Calculations on Si-site Hf impurity at the 90-degree Shockley partial dislocation in Si (Fd-3m, No. 227) (Burgers vector 1/6⟨112⟩, line along ⟨110⟩, glide plane (111), core structure: glide set, with the single-period reconstruction, one defect per 15.4 Å of line) with r2SCAN yield a dNN(Hf), bulk, q = 0 of 2.58 Å, a Löwdin atomic charge on Hf in the bulk (q = 0) of 0.87 e and a ΔV_rel (bulk, q = 0) of 14.7 Å^3.
Calculations on GaMe3 adsorbed on α-cristobalite SiO2(101) with 4.9 NH2 per nm² (adsorbed without dissociation, 0.61/nm²) with r2SCAN+rVV10 (remark: the surface is metastable, as it has a lower form) yield an adsorbate net charge from Bader analysis of -0.10 e and a vacuum level shift ΔE_vac due to adsorption of 0.85 eV.
With BEEF-vdW on rev-vdW-DF2 geometries, we obtain for an ordered monolayer of the phosphonic acid C12H27O3P (R-PO(OH)2 → RPO3H* + H*, R = dodecyl, H* on a surface anion) on bare (10-10)-oriented GaN surface (Γ = 4.06 molecules nm⁻², 2/cell) (remark: not checked against measurements; protons moved, so the layer isn't quite the equation's product) a reaction energy per molecule relative to the uncoated surface and gas-phase molecules (negative = favorable) of -4.70 eV.
With RPBE, we obtain for boundary diffusion of the substitutional-Ti/Al-site-vacancy pair along the Σ3 (111) symmetric tilt boundary with [1-10] tilt axis in CsCl-type IrAl (remark: not checked against measurements) an energy barrier to migration along [1-10] of 1.61 eV, an energy barrier to migration along [11-2] of 1.61 eV, a minimum migration barrier over directions, relative to the bulk value of -1.67 eV and a migration barrier in the easiest direction minus the bulk's, plus the segregation energy of -0.91 eV.
Calculations on SiH2I2* dissociation into SiHI2* and H* on the Si-terminated (112) surface of tetragonal MoSi2 with 5.6 preadsorbed I atoms per nm² (1.24 nm² surface supercell) with harmonic transition-state theory on optB88-vdW//rev-vdW-DF2 (remark: the same calculation in rev-vdW-DF2 missed its lab check on clean surfaces' barriers; the surface itself rearranges; the layer rearranges into a higher form than its reference, and a lower one may exist; the barrier may be far too high, as the path may not begin at the reactant's lowest pose; the search may have missed a lower arrangement of the layer) yield a log10 of the backward rate constant in site⁻¹ s⁻¹ at 300 °C and unit coverages of 2.6.
With RPBE on r2SCAN geometries, we obtain for Ga substituted at the Ta position in non-crystalline TaB2 (site-averaged) (remark: not checked against measurements; a learned potential made the glass; only 1 site gave a value; sites were chosen for an easy hop of the host's atom) a ΔQ relative to Ta self-diffusion (ΔEm − Eb, vacancy mechanism, Eb > 0 for attraction) of -2.00 eV.
Calculations on the fluorine-on-oxygen substitutional defect in In2O3 (amorphous) (in place of an O atom that was bonded to four In atoms at 2.15, 2.17, 2.20 and 2.33 Å) with r2SCAN (remark: a learned potential made the glass; not checked against measurements; one site in one model) yield a Fermi level, counted upwards from the conduction band minimum, at which the ion takes two electrons and parts into a neutral O vacancy and a distant ion (charge +1) of 1.16 eV.
Calculations on a surface F atom (bonded to Al; accepting an H bond from O; 0.3 Å above the adsorbate-free surface's top heavy atom) beside intact adsorbed H2O2 on amorphous Al2O3 with 7.2 F per nm² (coverage 0.90 per nm²) with PBEsol ΔSCF on r2SCAN+rVV10 geometries (remark: its lab check passed, but had no case like this; one small patch, and a learned potential made the glass; the surface is metastable, as it has a lower form; a bond of the surface opens) yield a BE(F 1s) relative to E_vac of the surface prior to adsorption (single-line experimental calibration) of 691.77 eV.
With r2SCAN+rVV10 on r2SCAN geometries, we obtain for Sn interstitial in a-LaAlO3 (in the 0 charge state, mean over the most stable site of each cell) (remark: not checked against measurements; a learned potential made the glass) an E_sol (ref. bulk Sn) of 2.18 eV and a solution energy relative to a free tin atom of -1.21 eV.
With B3LYP-D4/C-PCM, we obtain for the second intermediate in the aqueous cleavage of the Si-N bond of Si(OSiH3)(NH2)2-NHSiH3 (a cluster model of silicon oxynitride) by OH⁻ with N(CH3)4⁺ (3 further explicit waters, etchant at 1 mol/L, its parts already together, associative path; at this point: adduct) a Si–N(leaving group) distance of 2.065 Å.
Calculations on the gas-phase dissociation NbF3Cl2 → NbF2Cl2 + F with CCSD(T)//ωB97X-D3(BJ) (remark: not checked against measurements) yield a dissociation energy at 0 K of 4.90 eV.
Calculations on Sr on In's site in ZnInGaO4 (R3m) (ordered model, charge -1) with HSE06 (remark: its small supercell probably lowers the symmetry) yield a minimum principal value of the onsite force-constant tensor Φii of the strontium atom of 6.1 eV/Å², an on-site IFC of Sr (intermediate axis) of 14.3 eV/Å² and an on-site spring constant k_max of strontium in the direction of greatest stiffness of 14.3 eV/Å².